A Si atom (bonded to 3 C and Cl) of intact adsorbed SiMe3Cl on amorphous HfO2 with 6.7 F per nm² (coverage 0.84 per nm²) was studied in PBEsol ΔSCF on r2SCAN+rVV10 geometries (remark: not checked against measurements; one small patch, and a learned potential made the glass; the surface is metastable, as it has a lower form), where its Si 2p3/2 core-electron binding energy shift (ΔCEBE) from the Si site with 3 C and one Cl as bonded neighbours in an isolated SiMe3Cl molecule equals 0.23 eV.
A Si atom (in SiH3; bonded to 3 H, and to 4 Cu of the surface; one of 2 alike) of reacted Si2H6 (split into 2 × SiH3 (on Cu)) on bare Cu(100) slab (adsorbed at an areal density of 0.99/nm²) was studied in PBEsol ΔSCF on r2SCAN+rVV10 geometries (remark: not checked against measurements; other products may be lower), where its vacuum-referenced Si 2p3/2 binding-energy shift (work function of the adsorbate-free surface added) vs. gas-phase Si2H6 (Si bonded to 3 H and Si) equals -1.91 eV.
A Si atom (in Cl4Si2; bonded to 3 Cl and Si) of the adsorbed product of the step O-H* + O-Si(SiCl3)Cl2* → (O)2Si(SiCl3)Cl* + HCl (earlier: Si2Cl6 binds at O-H and loses Cl as HCl; SiCl3 = trichlorosilyl) on Si(100)-2×1 surface saturated with H–Si–Si–OH dimers, all oriented the same way within a row (adsorbed at an areal density of 0.85/nm²) was studied in HSE06 ΔSCF on r2SCAN+rVV10 geometries (remark: not checked against measurements; the surface is metastable, as it has a lower form; the product may have lower forms), where its Si 2p3/2 CLS vs. the Si site with 3 Cl and one Si as bonded neighbors in gas-phase Si2Cl6 equals -1.76 eV.
Within HSE06 ΔSCF on r2SCAN+rVV10 geometries, a Si atom (bonded to N and 3 C; one of 2 alike) of intact adsorbed SiMe3(NHSiMe3) on pristine AlN (10-10) facet (adsorbed at an areal density of 0.59/nm²) (remark: not checked against measurements; at best metastable, as a reacted form is lower) is found to have a ΔBE(Si 2p3/2) relative to Si bonded to N and 3 C in gas-phase SiMe3(NHSiMe3) of 0.70 eV.